We ran r2SCAN+rVV10 on the reaction O-H* + HfCl4 → O-HfCl3* + HCl at a full inhibitor layer of HCOOH (bound by HCOOH + OH* → CHO2* + H2O; 4.1 per nm²), less one molecule per cell, on amorphous SiO₂ with 4.1 OH per 100 Å² of surface (1.45 nm² cell) (remark: not checked against measurements; one patch of a glass that a learned potential made; the slab has a lower form) and found that its ΔETS (vs. separated reactants) is -0.64 eV, its activation barrier from the adsorbed state is 0.54 eV, its inhibitor-induced shift in transition-state energy (inhibited minus uninhibited surface, each at its best site) is 0.09 eV, its reaction energy from the separated reactants to the adsorbed products is -0.94 eV and its reaction energy between isolated reactants and isolated products is -0.48 eV.